## In₃Ga₃P₄Sb₂ (P3m1)
GAM results
remark: without LO-TO splitting
highest-frequency Γ mode without LO–TO splitting: 346 1/cm

## RbSnP (R3m), fixed KSnP cell
DFT (r2SCAN) results
average nearest-neighbor distance ⟨dNN⟩: 2.837 Å
mean Rb-site bond distance (CN = 3): 3.271 Å